Computed values

| Crystal | Symmetry | Functional | Result | measured |
|---|---|---|---|---|
| Sr5CaAs4P2 | Amm2 | DFT-r2SCAN | ρ_calc 3.963 g/cm^3; mean NN distance 2.773 Å; cell length a 6.134 Å; unit-cell parameter b 14.14 Å; unit cell dimension c 8.116 Å; average distance d_avg from Ca to the 6 nearest atoms 3.065 Å | - |
| Ti7NbC4 | R3m | DFT-r2SCAN | ρ_calc 4.895 g/cm^3; mean NN distance 2.104 Å; cell length a 6.122 Å; unit cell dimension c 14.93 Å; average nearest-neighbor distance at the 3-coordinate Nb site 2.158 Å | - |
| ZnCrO3 | R-3 | DFT-r2SCAN | ρ_calc 5.599 g/cm^3; mean NN distance 1.909 Å; cell length a 4.981 Å; unit cell dimension c 13.70 Å; average nearest-neighbor distance at the 6-coordinate Cr site 1.913 Å | - |
| Sc6Ni2PdZn3 | Cmmm | DFT-r2SCAN | ρ_calc 5.480 g/cm^3; mean NN distance 2.781 Å; cell length a 4.606 Å; unit-cell parameter b 13.82 Å; unit cell dimension c 6.566 Å; average distance d_avg from Ni to the 8 nearest atoms 2.772 Å | - |
| SnHg2ZnTe4 | P-4m2 | DFT-HSE06 | ρ_calc 6.303 g/cm^3; mean NN distance 2.821 Å; cell length a 4.593 Å; unit cell dimension c 13.68 Å; average nearest-neighbor distance at the 4-coordinate Sn site 3.094 Å | - |
| InAl3P3As | P3m1 | DFT-r2SCAN | ρ_calc 3.375 g/cm^3; mean NN distance 2.407 Å; cell length a 3.973 Å; unit cell dimension c 13.09 Å; average nearest-neighbor distance at the 4-coordinate Al site 2.418 Å | - |
| Pt5Ge | C2/m | DFT-r2SCAN | ρ_calc 18.89 g/cm^3; mean NN distance 2.566 Å; cell length a 8.857 Å; unit-cell parameter b 4.089 Å; unit cell dimension c 5.589 Å; cell angle beta (conventional cell) 114.5 deg | - |
| palladium diphosphide (PdP2) | C2/c | DFT-r2SCAN | ρ_calc 5.524 g/cm^3; mean NN distance 2.258 Å; cell length a 6.892 Å; unit-cell parameter b 5.865 Å; unit cell dimension c 5.886 Å; cell angle beta (conventional cell) 121.7 deg | density 5.638 g/cm³ (x-ray) |
| Li2ZnBr4 | I-4 | DFT-HSE06 | ρ_calc 3.380 g/cm^3; mean NN distance 2.466 Å; cell length a 5.768 Å; unit cell dimension c 11.78 Å; average distance d_avg from Li to the 4 nearest atoms 2.544 Å | - |
| SiO2 | I41/amd | DFT-r2SCAN | ρ_calc 3.892 g/cm^3; mean NN distance 1.760 Å; cell length a 3.488 Å; unit cell dimension c 8.427 Å; average nearest-neighbor distance at the 6-coordinate Si site 1.772 Å | SiO2 (phase not stated): density 2.65 g/cm³ (crystalline) |
| Ti2GeSi | Amm2 | DFT-r2SCAN | ρ_calc 4.667 g/cm^3; mean NN distance 2.592 Å; cell length a 6.393 Å; unit-cell parameter b 3.555 Å; unit cell dimension c 6.152 Å; average nearest-neighbor distance at the 10-coordinate Ti site 2.910 Å | - |
| GaAl5SbAs5 | P3m1 | DFT-HSE06 | ρ_calc 4.050 g/cm^3; mean NN distance 2.481 Å; cell length a 4.064 Å; unit cell dimension c 20.09 Å; average nearest-neighbor distance at the 4-coordinate Sb site 2.596 Å | - |
| Zr4Si4SeS3 | I4mm | DFT-r2SCAN | ρ_calc 5.151 g/cm^3; mean NN distance 2.625 Å; cell length a 5.031 Å; unit cell dimension c 16.62 Å; average distance d_avg from S to the 5 nearest atoms 2.747 Å; average distance d_avg from Se to the 5 nearest atoms 2.760 Å | - |
| potassium telluride (K2Te) | Cmcm | DFT-PBEsol | ρ_calc 3.004 g/cm^3; mean NN distance 3.398 Å; cell length a 5.835 Å; unit-cell parameter b 11.00 Å; unit cell dimension c 7.087 Å; average nearest-neighbor distance at the 6-coordinate K site 3.483 Å | K2Te (phase not stated): density 2.51 g/cm³ (cubic) |
| In2AlGaS4 | C2 | DFT-PBEsol | ρ_calc 4.053 g/cm^3; mean NN distance 2.441 Å; cell length a 9.810 Å; unit-cell parameter b 8.014 Å; unit cell dimension c 5.927 Å; cell angle beta (conventional cell) 126.9 deg | - |
| La2Pt2Al | Immm | DFT-r2SCAN | ρ_calc 10.00 g/cm^3; mean NN distance 2.831 Å; cell length a 4.404 Å; unit-cell parameter b 5.757 Å; unit cell dimension c 9.100 Å; average nearest-neighbor distance at the 10-coordinate Pt site 2.999 Å | - |